When the point defect As_Se in alpha-GeSe is calculated with DD-RSH-CAM, the distance from the As atom to its nearest neighbour, Ge (charge 0) is 2.50 Å, the displacement of the As atom from the lattice site (charge 0) is 0.14 Å, the distance from the As atom to its nearest neighbour, Ge (charge -1) is 2.50 Å and the displacement of the As atom from the lattice site (charge -1) is 0.19 Å.
When the P_Si–V_O center in quartz (O2Si) (space group P3221, no. 154) (spin magnetic moments of 1 and 0 μB in charge states +2 and +1, respectively, metastable in charge state +1) is calculated with r2SCAN meta-GGA (remark: from an extrapolated curve; such values missed their lab check), the relaxation energy (charge +2, from the geometry of charge +1) is 1.66 eV and the Huang Rhys factor (charge +2, from the geometry of charge +1) is 32.
We ran r²SCAN with HSE06 band edges on the point defect B_i in hexagonal La2O3 (each chemical potential set to the energy per atom of the pure element) (remark: a lower state may be missing; not checked against measurements) and found that its formation energy with Fermi level in mid gap is -0.58 eV and its most stable charge with Fermi level in mid gap is 3 e.
We ran HSE06 on r²SCAN geometries on an O atom (bonded to 2 Ga and 1 Zn; 3.87 Å from the defect) at interstitial H (charge +1; as a hydroxyl; nearest metals Zn at 2.4 Å, Zn at 2.5 Å, In at 2.7 Å, Ga at 2.7 Å and Zn at 2.8 Å) in amorphous InGaZnO4 quenched at 3 K/ps (remark: such values missed their lab check; a learned potential made the glass; includes a lasting rearrangement of the glass) and found that its quadrupole coupling C_Q of ¹⁷O is 3.89 MHz.
We ran HSE06 on r²SCAN geometries on an In atom (bonded to 6 O; to 5 O without the defect; 3.94 Å from the defect) at an O vacancy (charge +2; the missing O was bonded to 2 In and 1 Zn; nearest metals In at 1.9 Å, Zn at 2.0 Å, In at 2.2 Å, In at 3.0 Å and In at 3.2 Å) in indium zinc oxide (amorphous, 5 In per 1 Zn) (remark: such values missed their lab check, which had only other elements; a learned potential made the glass; the structure isn't a minimum in HSE06) and found that its quadrupole coupling C_Q of ¹¹⁵In is 204 MHz.
We ran rev-vdW-DF2 on the reaction C2H4* → CH2CH* + H* on Si-terminated tetragonal WSi2(112) and found that its C-H distance in the transition state (breaking bond) is 1.72 Å, its magnitude of the transition state's imaginary frequency (rigid slab) is 655 cm-1, its net Bader charge on the adsorbate in the transition state is -1.69 e and its zero-point correction to the forward barrier is -0.17 eV.
When CH3CH2CH2CH3 adsorbed on the Rh(111) surface is calculated with rev-vdW-DF2, the C-C bond length within the adsorbate is 1.52 Å.
When the reaction Si-H* + AlMe2(OiPr) → Si-AlMe(OiPr)* + CH4 (ligand exchange on a hydrogen-ended surface) on Si0.5Ge0.5(100)(2×1)-H with all dimer atoms singly H-terminated (A = 1.22 nm² per surface cell) is calculated with ωB97M-V//r²SCAN+rVV10 (remark: not checked against measurements; one random arrangement of the alloy), the adsorption energy before reaction (negative if bound) is -0.66 eV, the reaction energy (from the separated reactants to the separated products) is -0.76 eV, the reaction energy (from the separated reactants to the adsorbed products, before desorption) is -1.02 eV and the desorption energy of the gaseous product is 0.25 eV.
We ran ωB97M-V/SMD//B3LYP-D4 with no outer waters on [Ir(OH)2(H2O)4]²⁺ dissolved in water (geometry: octahedral, multiplicity: 2) and found that its HOMO energy is -10.263 eV, its LUMO energy (may be a diffuse state) is -2.116 eV, its continuum solvation energy is -1017.0 kJ/mol and its dipole moment (about the center of mass) is 6.48 D.
When the reaction In* + 3 F* + pyridine(g) → In vacancy + InF3(py)(g) (py = pyridine) at a top In atom (originally bonded to 3 O and 3 F) on fluorinated bixbyite In2O3(111), F areal density 3.4 × 10¹⁴ cm⁻² (surface area of 1.78 nm² per cell) is calculated with ωB97M-V//r²SCAN+rVV10 (remark: not checked against measurements), the overall reaction energy per atom removed is 5.03 eV.
When Al on Hf's site next to C on O's site in HfZrO4 (space group Pc) (an ordered alloy, in its lowest form at each charge) is calculated with DD-r²SCAN (remark: the pair may not be bound; not checked against measurements), the relaxation volume (charge -3, Fermi level at the valence band top) is 7.8 Å³, the relaxation volume (charge -3, Fermi level at the conduction band bottom) is 1.4 Å³, the slope of the formation energy with tensile biaxial strain in the (001) plane (charge -3, Fermi level at the valence band top) is -88 meV/% and the slope of the formation energy with tensile strain under uniaxial stress along [100] (charge -3, Fermi level at the valence band top) is 39 meV/%.
When the isolated neutral Hf–Bi diatomic system (lowest state found, referenced to the free atoms) is calculated with scalar-relativistic ωB97M-V (remark: not checked against measurements; lacks spin-orbit coupling, which matters here), the interaction energy (1.2 Å apart) is 148.6 eV, the interaction energy (1.3 Å apart) is 99.10 eV, the interaction energy (1.4 Å apart) is 66.61 eV, the interaction energy (1.5 Å apart) is 44.56 eV, the interaction energy (1.6 Å apart) is 29.76 eV and the interaction energy (1.8 Å apart) is 12.41 eV.
When wurtzite AlN with Lu on 8.33% of the cation sites (stress-free, one quasi-random Al44Lu4N48 cell) is calculated with DFT (PBEsol) (remark: not checked against measurements), the lattice constant a is 3.165 Å and the lattice constant c is 5.016 Å.
We ran rev-vdW-DF2 on cyclo[CH(CH2CH3)CH2CH2CH2CH2CH2] adsorbed on Ru(10-15) (remark: this method missed its lab check on binding energies) and found that its harmonic free energy of adsorption at 10 Pa (200 °C) is 0.09 eV, its harmonic free energy of adsorption at 10 Pa (300 °C) is 0.35 eV and its harmonic free energy of adsorption at 10 Pa (400 °C) is 0.62 eV.
When Si (space group Fd-3m, no. 227) ((100) equi-biaxial tensile straining with free Poisson relaxation perpendicular to the plane) is calculated with r2SCAN meta-GGA, the stiffness of the softest long-wavelength acoustic wave (at 16% biaxial strain) is 8.6 GPa.
When CHCC* → CH* + C2* on Al-terminated θ-CuAl2(001) is calculated with RPBE//rev-vdW-DF2 (remark: not checked against measurements; the surface itself rearranges), the reaction energy (each species adsorbed separately) is 0.03 eV.